Computed values

1. ZnRuSc2 (P4/mmm, No. 123): r²SCAN average partial charge on scandium by Bader partitioning 1.49 e, average partial charge on ruthenium by Bader partitioning -1.84 e, average partial charge on zinc by Bader partitioning -1.13 e
2. SnZnLa2O6 (R-3, No. 148): r²SCAN average partial charge on lanthanum by Bader partitioning 2.15 e, average partial charge on zinc by Bader partitioning 1.38 e, average partial charge on tin by Bader partitioning 2.52 e, average partial charge on oxygen by Bader partitioning -1.37 e
3. AuCu6Si (Amm2, No. 38): r²SCAN cell volume per atom 12.4 Å^3/atom
4. Al3RuLa3Si2 (P-62m, No. 189): r²SCAN average imaginary part of the interband relative permittivity (800–2500 nm) 19